Task: estimate the DD-RSH-CAM result for a F substitutional on O (F_O) in HZO [P-1] (chemically ordered alloy, 2i lattice site, neighbour shell of 1 Hf, 2 Zr and 1 O with mean radius 2.20 Å) (remark: this method missed its lab check on levels).
Answer: emission bandwidth at 300 K for hole capture by a center of charge 0 0.64 eV

Q: What does r2SCAN+rVV10 give for a top Sn atom (originally bonded to 6 F) carrying 1 TMEDA (TMEDA = tetramethylethylenediamine) on SnF₄(001) (lateral cell area of 1.65 nm²)?
A: The Bader atomic charge of Sn is 2.67 e, the total Bader charge of the ligands is 0.51 e, the outward relaxation of the Sn atom is 0.25 Å, the shortest bond distance from the Sn atom to the surface is 2.10 Å and the CN of Sn to the surface (remaining bonds, excluding ligands) is 5.

Q: What does LAK + Landauer transport give for the bcc W(110) / one sheet of 2H-TaS2 / bcc W(110) junction (listed from the bottom up, matched at 11:8:11 surface cells, strained by up to 2%, each crystal's close-packed rows turned from the last one's by 11° then 11°, taking the sheet's zigzag rows) (remark: the same calculation in r2SCAN missed its lab check on sharp joins of pure metals; an idealized interface)?
A: The resistance-area product is 10.0 fΩ m², the mean electron reflection probability is 87.8 % and the area-normalised Landauer conductance, G/A is 0.08754 ×10¹⁵ S/m².

Q: What does PBEsol give for the band of the symmetric C-H stretch of CH3 bonded to N (3 modes per cell) at the reacting site before the step O-H* + O-Hf(NEtMe)3* → (O)2Hf(NEtMe)2* + HNEtMe (earlier: Hf(NEtMe)4 binds at O-H and loses NEtMe as HNEtMe) on amorphous SiO₂ surface carrying 4.1 × 10¹⁴ OH/cm² (lateral cell size 1.5 nm²) (remark: one small patch, and a learned potential made the glass)?
A: The average bond length for the stretching mode is 1.111 Å.